First-principles data

Formula; Space group; Case; Functional; Remark; Result
Al1 Ga1 N2; P3m1; -; r²SCAN; -; hole effective mass (harmonic mean over directions) 0.721 m_0
PZT 50/50; Fm-3m; -; SevenNet-l3i5 (machine-learned potential); without LO-TO splitting; maximum zone-center phonon frequency (no LO-TO splitting) 800 1/cm
Mo2 O11 Ta1 V1; R3m; -; PBE+D3(BJ); -; "mass density 4.471 g/cm3; mean nearest-neighbor separation 1.776 Å; lattice parameter a 5.553 Å; c lattice constant 25.02 Å; average distance from the V site to its 6 nearest neighbors 1.880 Å"
Mo1 S2 Se2 W1; -; sheet, +0.8% biaxial strain in its plane; GGA-PBEsol; doubtful; ionization potential (IP) 5.35 eV
Pt1 S4 Ta1; P2/m; at 0.5 GPa; optB88-vdW; -; calculated Eg 0.00 eV
zincblende SiSn; -; -; MACE-MPA-0 (machine-learned potential); -; "GH 26.16 GPa; E_Hill 69.75 GPa; elastic modulus C11 96.03 GPa; elastic modulus C12 56.61 GPa; elastic modulus C44 31.61 GPa; Poisson's ratio (Hill) 0.333"
Ag1 Cl6 Li5; P-3m1; -; r²SCAN; -; hole effective mass (harmonic mean over directions) 3.617 m_0
Ag1 Cl5 Na4; Immm; -0.5% uniaxial strain along [010]; GGA-PBE; -; "E_strain 0.121 meV per atom; applied uniaxial stress (σ > 0 for tension) -0.215 GPa"
C2 Si1 Ta1; P3m1; P3m1 order with 38% unlike pairs; GGA-PBE; -; "density of states N(E) averaged over approximately EF ± 0.4 eV 0.322 states/eV per atom; energy relative to the P3m1 ordering with 25% unlike pairs 42.24 meV per atom"
beta-tin(IV) nitride; -; -1% uniaxial strain along [0001]; CHGNet 0.3.0 (machine-learned potential); -; "E_strain 0.567 meV per atom; applied uniaxial stress (σ > 0 for tension) -0.939 GPa"
As1 Ga2 In2 P3; R3m; +2% uniaxial strain along [0001]; GGA-PBEsol; -; volume per atom 23.6 Å^3/atom
B2 MnZn; Pm-3m; -0.8% biaxial strain in the (001) plane; optB88-vdW; -; magnetic moment 0.00 μ_B/atom
Al4 As2 P1 Sb1; Amm2; -; GGA-PBEsol; -; formation energy per atom -0.35 eV atom⁻¹
Zn2GeTe3; P3m1; -; PET-OMAD-S (machine-learned potential); doubtful: it includes the strain energy of another functional's geometry; formation energy per atom -0.18 eV atom⁻¹
HfZr3S8; P-43m; -; MACE-MPA-0 (machine-learned potential); -; formation energy per atom -1.31 eV atom⁻¹
Co2 Fe1 Ni2 Ru1; Pm; -; GGA-PBE; -; "lattice parameter a 4.405 Å; b-axis lattice constant 2.538 Å; c lattice constant 6.216 Å; mass density 9.372 g/cm3; mean nearest-neighbor separation 2.507 Å; β angle of the conventional unit cell 90.02 degrees"